Calculated properties

GaN(10-10), with one OH on each top Ga and one H on each top N, Si atom (in C3H9Si; bonded to 3 C, and to O of the surface) of reacted SiMe3Cl (split into C3H10OSi (with OH from the slab, with no bond to the surface) and Cl (on Ga)), coverage 1.01 per nm²
functional: r²SCAN on r²SCAN+rVV10 geometries
remark: other products may be lower
ground-state Bader charge of Si: 2.90 e
final-state Bader charge of Si, including the core-hole charge: 2.23 e
increase in the adsorbate's Bader electron population with the core hole (an overestimate of the charge transfer): 0.24

sinoite (Si₂N₂O), defect pair of a C dopant on a N site and a N-on-O antisite, charge +2, atom: Si with 3 N at 1.65 to 1.76 Å and 1 C at 1.80 Å, 1.8 Å from the defect
functional: DFT-r2SCAN
ground-state Bader charge of Si: 2.95 e
change in Si Bader charge relative to the perfect crystal: -0.18 e

bare C54-TiSi2(001), Si atom (in C2H6ClSi; bonded to 2 C and Cl, and to Si of the surface) of reacted SiMe2Cl2 (split into C2H6ClSi (on Si and Ti) and Cl (on Ti)), coverage 0.64 per nm²
functional: r²SCAN on r²SCAN+rVV10 geometries
remark: the thin slab distorts; the surface is metastable, as it has a lower form; other products may be lower
ground-state Bader charge of Si: 1.71 e
final-state Bader charge of Si, including the core-hole charge: 0.90 e
increase in the adsorbate's Bader electron population with the core hole (an overestimate of the charge transfer): 0.86

zircon (ZrSiO₄), Y dopant on a Zr site, charge -1, atom: Si with 4 O at 1.61 to 1.63 Å, 3.0 Å from the defect
functional: DFT-r2SCAN
ground-state Bader charge of Si: 3.19 e
change in Si Bader charge relative to the perfect crystal: 0.00 e